Calculated properties

| crystal | symmetry | functional | cohesive energy in the random-phase approximation [eV atom⁻¹] |
|---|---|---|---|
| Co3Ga | #194 | the RPA on formation and cohesion (on r2SCAN's orbitals) | 3.88 |